First-principles data

* MnCo3Se4 in P-43m, neutral Se-on-Co antisite, 32-atom cell: PBEsol+DMFT long-time d-shell moment in the paramagnet (maximum over sites) 3.596 μ_B, largest instantaneous d-shell magnetic moment 3.780 μ_B
* AgBSe2, Al substituting for B in a sheet, 1 in 8: HSE06 lattice parameter a 4.540 angstrom, b-axis lattice constant 7.537 angstrom, thickness t measured between outermost atomic centres 3.672 angstrom, average bond length at the dopant site (3 nearest neighbors) 2.366 angstrom, relative change in area per atom 1.738 %
* Pt3RhCa2Si4 in C222, #21: HISS N(E) within ~0.4 eV of EF 0.263 states/eV per atom
* CuSrO4 in P-1, #2: PBEsol (remark: doubtful: it relaxed to a cell whose proportions differ from the given one's by over 8%) electron band mass 1.37 m_e
* BiNa6K6Sb3 in Cm, #8: PET-OMat-S (machine-learned potential) transverse wave speed cT in a polycrystalline solid 1.715 km s⁻¹, elastic Debye temperature θD 170.2 K
* Ni4Co2Fe3Mn3 in P4mm, #99: PBEsol N(E) within ~0.4 eV of EF 1.205 states/eV per atom, spin polarization near the Fermi level 13.71 %, maximum local spin moment 2.503 μ_B
* InCu2BaS4 in I-42m, #121, neutral Ba monovacancy, 32 atoms per supercell: r2SCAN (remark: doubtful: the average over energy may be far from the value at the Fermi level itself, and can even change the other way) N(E) within ~0.4 eV of EF 0.414 states/eV per atom
* GaZn4Au (110) surface in P4/mmm, #123, 9.7 Å slab: r2SCAN ⟨dNN⟩ 2.587 angstrom, film thickness measured between the outermost atomic centers 7.567 angstrom, smallest interatomic separation 2.561 angstrom
* Ni2Ti3 in P4/mmm, #123: HSE06 N(E) within ~0.2 eV of EF 0.828 states/eV per atom
* Sn2SrTe3 in P-3m1, #164: r2SCAN electron band mass 0.19 m_e
* Y2La3Se6 in C2/m, #12, Te atom occupying a Se lattice site (next to 3 Y), site fraction 1/18: r²SCAN+D3(BJ) substitutional energy 0.9 eV
* Al3CuNiPdZr3 in P-6, #174, neutral native Zr interstitial, 27-atom simulation cell, with respect to the elemental phases: PBEsol formation energy 4.7 eV